First-principles data

Task: estimate the PBEsol result for AlBN2 (P3m1).
Answer: lowest optical phonon at the zone centre (negative if imaginary) 301.7 cm⁻¹

Q: What does PBEsol give for MgZnO2 (P-3m1) (+1.2% uniaxial strain along [11-20])?
A: The lowest optical phonon at the zone centre (negative if imaginary) is 78.75 cm⁻¹.

Task: estimate the LDA result for InAlNSb (P3m1) (uniaxial strain ∥ [0001]: +2%).
Answer: lowest optical phonon at the zone centre (negative if imaginary) 64.90 cm⁻¹

Task: estimate the PBEsol result for C11b tungsten disilicide ((001)-plane biaxial strain: -1.5%, cell clamped out of plane).
Answer: lowest optical phonon at the zone centre (negative if imaginary) 281.3 cm⁻¹

Task: estimate the PBE+D3(BJ) result for RbMg2AsSe (I-4m2).
Answer: lowest optical phonon at the zone centre (negative if imaginary) 34.43 cm⁻¹

Task: estimate the rigid-ion Morse (force field) result for cubic strontium titanate (uniaxial strain ∥ [001]: +3%).
Answer: lowest optical phonon at the zone centre (negative if imaginary) 161.1 cm⁻¹

Q: What does MACE-MPA-0 (machine-learned potential) give for MgGeSn2O6 (R3)?
A: The lowest optical phonon at the zone centre (negative if imaginary) is 60.76 cm⁻¹.

Task: estimate the PET-OMat-S (machine-learned potential) result for TiTaAg2 (P2/m).
Answer: lowest optical phonon at the zone centre (negative if imaginary) 42.76 cm⁻¹

Q: What does rev-vdW-DF2 give for 2H-tungsten diselenide (P6_3/mmc)?
A: The lowest optical phonon at the zone centre (negative if imaginary) is 21.87 cm⁻¹.

Q: What does LDA give for tetragonal iron telluride?
A: The lowest optical phonon at the zone centre (negative if imaginary) is 92.19 cm⁻¹.

Task: estimate the GFN1-xTB (tight binding) result for Co3PtSi4 (R3).
Answer: lowest optical phonon at the zone centre (negative if imaginary) 92.57 cm⁻¹

Q: What does WC give for cobalt(II) selenide (P6_3/mmc) (P = 3 GPa)?
A: The lowest optical phonon at the zone centre (negative if imaginary) is 102.8 cm⁻¹.

Task: estimate the r2SCAN result for W2Ru (P-3m1).
Answer: lowest optical phonon at the zone centre (negative if imaginary) 100.0 cm⁻¹

Task: estimate the r2SCAN result for NiAs-type titanium arsenide (P6_3/mmc) ((0001) plane strained biaxially by +1.6%).
Answer: lowest optical phonon at the zone centre (negative if imaginary) 188.6 cm⁻¹

Q: What does PET-OMAD-S (machine-learned potential) give for Na3As-type sodium antimonide ((0001) plane strained biaxially by -0.75%)?
A: The lowest optical phonon at the zone centre (negative if imaginary) is 46.52 cm⁻¹.

Q: What does r2SCAN give for zinc blende gallium antimonide (F-43m) ((110) plane strained biaxially by +2.4%)?
A: The lowest optical phonon at the zone centre (negative if imaginary) is 213.8 cm⁻¹.

Task: estimate the r²SCAN+rVV10 result for CdS (P63/mmc).
Answer: lowest optical phonon at the zone centre (negative if imaginary) 62.96 cm⁻¹

Q: What does MACE-MPA-0 (machine-learned potential) give for CuAgGeO3 (Pmm2)?
A: The lowest optical phonon at the zone centre (negative if imaginary) is 36.09 cm⁻¹.

Task: estimate the PBE result for Ru4Ge3C (R3).
Answer: lowest optical phonon at the zone centre (negative if imaginary) 117.9 cm⁻¹

Q: What does MACE-MPA-0 (machine-learned potential) give for SrLiSn (P6_3/mmc)?
A: The lowest optical phonon at the zone centre (negative if imaginary) is 34.15 cm⁻¹.

Task: estimate the PBE result for NbRuCoAl (P4mm) (-2.4% biaxial strain in the (001) plane).
Answer: lowest optical phonon at the zone centre (negative if imaginary) 159.2 cm⁻¹

Task: estimate the PBEsol result for SnSi4C5 (P3m1).
Answer: lowest optical phonon at the zone centre (negative if imaginary) 102.3 cm⁻¹ and mean electronic relative permittivity 7.666

Q: What does PET-OMAD-S (machine-learned potential) give for YSc3Ga3N7 (R3m)?
A: The lowest optical phonon at the zone centre (negative if imaginary) is -98.04 cm⁻¹.

Q: What does PBEsol give for Zn3S2Se (Imm2) ((010) plane strained biaxially by -3%)?
A: The lowest optical phonon at the zone centre (negative if imaginary) is 70.65 cm⁻¹, the mean electronic relative permittivity is 6.508 and the long-wavelength refractive index (mean over directions) is 2.551.